When Tl3SbS3 (R3m) is calculated with PET-OMat-S (machine-learned potential), the volume is 30.3 Å³ per atom.
We ran rVV10 on Au$_{2}$BrI (P$\bar{4}$2$_{1}$m, tetragonal) and found that its bulk modulus is 21 GPa.
We ran PBEsol+D3(BJ) on H$_{5}$NBr$_{2}$ (Imm2, orthorhombic) and found that its volume is 14.7 Å³ per atom.
When 3R-MoS$_{2}$ is calculated with PBEsol+DMFT, the largest lasting moment of a d shell in the paramagnet is 0.006 μB and the largest instantaneous moment of a d shell is 1.727 μB.
We ran GFN1-xTB (tight binding) on 2H-SiC (P63mc) (+2.25% shear strain between [11-20] and [1-100]) and found that its energy relative to the unstrained cell is 2.454 meV/atom and its shear stress is 3.089 GPa.
When W$_{3}$SnS$_{7}$Se (P3m1, trigonal) is calculated with vdW-DF-cx, the volume is 19.1 Å³ per atom.
As measured, AgIn2 (I4/mcm) has a band gap of 0 eV (C16, a metal, no gap). We ran TM on φ-AgIn$_{2}$ and found that its theoretical band gap is 0.00 eV.
When Ag$_{3}$TiF$_{7}$ (R3m, rhombohedral) is calculated with TASK, the theoretical smallest direct gap is 2.881 eV.
When Y4S4TeSe (C2/m) is calculated with HSE06 hybrid DFT, the volume is 28.9 Å³ per atom.
We ran HSE06 hybrid DFT on TaW$_{3}$Mo$_{4}$ (Pmmm, orthorhombic) (fixed TaNb$_{3}$Mo$_{4}$ cell) and found that its theoretical band gap is 0.00 eV.
In experiments on Al0.5In0.5N (alloy, wurtzite, P63mc), the optical gap is 2.56 eV (film, sputtered on sapphire, degenerate n-type 10^20-10^21 cm-3, Burstein-Moss shifted). When InAlN$_{2}$ (P$\bar{4}$m2, tetragonal) (at 6 GPa) is calculated with GW (G₀W₀@PBE), the theoretical band gap is 2.30 eV.
We ran r2SCAN meta-GGA on Ba$_{2}$GaTaO$_{6}$ (Fm$\bar{3}$m, cubic) and found that its lattice constant a is 8.062 Å, its density is 7.876 g/cm³ and its mean distance to the nearest neighbour is 2.173 Å.